Simulation summary

Within r2SCAN molecular dynamics, the recoil ejection of GaCl from the surface of initially bare amorphous InGaZnO4, then modified (added HCl: 7.7 per nm²) (kick along the outward normal to the group GaCl as a whole with ligands that it shared with its neighbours, which has 3 Ga-O, 1 Ga-Cl and 1 Cl-Zn bonds to the surface and whose Ga lies 4.11 Å below the highest atom, 1.16 nm² cell at 0 K, one trajectory after a recoil of 12.54 eV, the departing fragment being the kicked atoms with any ligands that hung on them, less any that have broken away) (remark: may be off, as the trajectory didn't conserve energy well; a learned potential made the glass) is found to have a m_sph of the departing fragment at t = 11.8 fs of 0.00 μB, a m_sph of the departing fragment at t = 23.8 fs of 0.00 μB, a m_sph of the departing fragment at t = 37.3 fs of 0.00 μB, a m_sph of the departing fragment at t = 50.8 fs of 0.00 μB, a m_sph of the departing fragment at t = 68.8 fs of 0.00 μB and a m_sph of the departing fragment at t = 87.68 fs of 0.00 μB.

Within PBEsol on HSE06 geometries, a Zn atom occupying a La lattice site in A-La2O3 (charge +2, spin 3/2, about C3v symmetry, nucleus: La with 7 O at 2.32 to 2.78 Å, 5.33 Å from the atom with the most spin, mean of 3 alike) (remark: a lower, rearranged state exists; the ground state is unsure) is found to have a ∫(ρ↑ − ρ↓) dV over the atom's Voronoi cell of 0.002 electrons.

A Mg atom occupying a Si lattice site neighboring a S atom occupying an O lattice site in low quartz (SiO2) (charge +1, spin 1/2, about C1 symmetry, nucleus: Mg with 4 O at 1.84 to 2.16 Å, part of the defect, 3.45 Å from the atom with the most spin) was studied in PBEsol on HSE06 geometries (remark: this charge is never the stable one; the isotropic part lacks core polarization), where its ²⁵Mg isotropic hyperfine coupling constant equals 0.60 MHz and its ²⁵Mg axial hyperfine parameter b (A∥ = a + 2b) equals -0.12 MHz.

A Ga atom (bonded to 5 O; 2.48 Å from the defect) at an O vacancy holding two H (charge +2; as one H on metal and a hydroxyl; the missing O was bonded to 3 Ga; nearest metals Ga at 1.9 Å, Ga at 2.0 Å, Ga at 2.1 Å, Zn at 3.0 Å and Ga at 3.1 Å) in amorphous ternary oxide containing gallium and zinc in a mole ratio of 5 to 1 was studied in HSE06 on r2SCAN geometries (remark: such values missed their lab check; a learned potential made the glass), where its ⁷¹Ga C_Q equals 15.3 MHz.

Within r2SCAN molecular dynamics, the Se primary knock-on atom (PKA) in WSe2 (tungsten selenide) (polytype 2H, knock-on atom with 3 bonds to W, 150-atom box at 0 K, r2SCAN+rVV10 cell parameters, knock-on direction roughly 3° from [000-1] and 128° away from heading toward a bonded neighbor, W atom 4.9 Å ahead lying 0.2 Å off the launch axis) is found to have a maximum displacement of the primary knock-on atom after a recoil of 6.91 eV of 1.65 Å, a maximum displacement of the primary knock-on atom after a recoil of 8.29 eV of 1.90 Å, a maximum displacement of the primary knock-on atom after a recoil of 9.95 eV of 2.19 Å, a maximum displacement of the primary knock-on atom after a recoil of 11.9 eV of 2.46 Å, a maximum displacement of the primary knock-on atom after a recoil of 14.3 eV of 2.68 Å and a maximum displacement of the primary knock-on atom after a recoil of 17.2 eV of 2.85 Å.

Within PBEsol, an adsorbed tin cluster of 3 atoms on clean RuAl(110) (adsorption only, no surface reaction) (remark: the same calculation in r2SCAN+rVV10 missed its lab check) is found to have a heaped or upright minus flat-lying energy difference of 1.90 eV.

Within HSE06, substitutional F at the O site in a-InGaZnO with In:Ga:Zn = 3:2:1 (mean over 3 sites with 2 In + 1 Ga + 1 Zn around the replaced O) (remark: a learned potential made the glass; not checked against measurements; some of its traps are shallow in r2SCAN, and may ionise in a larger cell) is found to have an E_CBM - E(1+/1-) of -0.99 eV.

Within transition-state theory on ωB97M-V//r2SCAN+rVV10, the reaction N-H* + MnCp2 → N-Mn(C5H5)* + CpH (first ligand exchange) on β-Si3N4(0001) surface with 6.0 NH2/nm² and 6.0 NH/nm² (surface cell area 1.50 nm²) (remark: r2SCAN+rVV10 missed its lab check on barriers) is found to have a log10 of the surface reaction rate constant in s⁻¹, starting from the adsorbed state, at 100 °C of -5.2, a log10 of the surface reaction rate constant in s⁻¹, starting from the adsorbed state, at 200 °C of -1.4, a log10 of the surface reaction rate constant in s⁻¹, starting from the adsorbed state, at 300 °C of 1.1 and a log10 of the surface reaction rate constant in s⁻¹, starting from the adsorbed state, at 400 °C of 2.8.

Within HSE06 on r2SCAN geometries, an O atom (neighbours Ga at 2.11 Å (which has 6 O), In at 2.12 Å (5 O), In at 2.18 Å (5 O), In at 2.31 Å (4 O); 3.44 Å from the defect) at an O vacancy holding one H (charge -1; as H on metal; the missing O was bonded to 2 In and 1 Ga; nearest metals In at 1.6 Å, Ga at 1.8 Å, In at 2.2 Å, In at 3.5 Å and In at 3.5 Å) in amorphous ternary oxide containing indium and gallium in a mole ratio of 2 to 1 (remark: such values missed their lab check; a learned potential made the glass; it may ionize in a larger cell; metals trap two of the electrons, and in HSE06 such forms are almost never as stable as charge +1) is found to have a ¹⁷O quadrupole coupling C_Q (eQV_zz/h) of -2.58 MHz and a η (EFG) of 0.86.

A Si atom (bonded to N and 3 C) of intact adsorbed SiMe3(NMe2) on bare zinc-blende ZnS(110) (θ = 0.82 nm⁻²) was studied in r2SCAN+rVV10, where its bond distance R(Si–N) equals 1.82 Å, its min. Si-C bond distance equals 1.86 Å, its Si-C bond length (max) equals 1.87 Å and its perpendicular height above the outermost heavy atom of the adsorbate-free substrate equals 3.3 Å.

An interstitial Pd atom in trigonal YOF was studied in DD-RSH-CAM (remark: a lower state may be missing; less sure for a partly filled d or f shell; a charge may not be stable; the host's gap may be too wide; this method missed its lab check), where its E(3+/2+) - E_VBM equals 2.24 eV and its E_CBM - E(3+/2+) equals 6.28 eV.

Within HSE06, an interstitial Fe atom in ordered Ga0.25Al0.75P (P-43m, no. 215) (atomically ordered alloy, each species in equilibrium with its pure elemental phase) (remark: a lower state may be missing; a hybrid suits this metal reservoir poorly; not checked against measurements) is found to have a formation energy with the Fermi level at midgap of 1.52 eV, an energetically most favorable charge state, Fermi level halfway between VBM and CBM of 1 e, a formation energy in the +2 charge state with the Fermi level at the valence band maximum of -0.27 eV, a formation energy in the +1 charge state with the Fermi level at the valence band maximum of 0.37 eV and a formation energy in the 0 charge state with the Fermi level at the valence band maximum of 2.29 eV.